First-principles data

Formula, Space group, Case, Method, Result
TiPtSi2, Pmn21, "(100) surface, 4.0 Å film", PBEsol, density of states within about 0.2 eV of the Fermi energy 0.600 states/eV per atom
Ti4CN3, P4/mmm, -, PBE, density of states within about 0.2 eV of the Fermi energy 0.400 states/eV per atom
ordered Hf0.5Zr0.5N, Pmmn, -, PBE, density of states within about 0.2 eV of the Fermi energy 0.241 states/eV per atom; modulus of rigidity (Hill average) 154.7 GPa; Young's modulus E in the Hill approximation 385.2 GPa; VRH Poisson's ratio 0.245; polycrystalline P-wave velocity 6.657 km s⁻¹; polycrystalline transverse sound velocity 3.869 km s⁻¹
VReSi4, C2/m, "(100) surface, 15.4 Å film", r²SCAN, density of states within about 0.2 eV of the Fermi energy 0.359 states/eV per atom